HSE06 predicts that NaCa2HgF8 (Pmmm) has a max abs(m) in Hg atomic spheres of 0.33 μ_B and a max abs(m) in F atomic spheres of 0.17 μ_B.